Simulation summary

According to PBEsol, BaCuCrF6 (space group C2) has a volume of 15.8 Å^3/atom.